Simulation summary

SevenNet-l3i5 (machine-learned potential) gives an isolated sheet of chromium trichloride (CrCl3) (in-plane ε_xx = ε_yy = +3%) a softest optical mode frequency at q = 0 (negative if unstable) of 105.1 cm⁻¹.
PBE gives rock-salt calcium sulphide (Fm-3m, #225) (biaxially strained by -1.5% in the (001) plane) a softest optical mode frequency at q = 0 (negative if unstable) of 202.3 cm⁻¹, a one-third of the trace of the high-frequency dielectric tensor of 5.081, a long-wavelength index of refraction (isotropic average) of 2.254 and a Δn (n_e − n_o) of -0.013.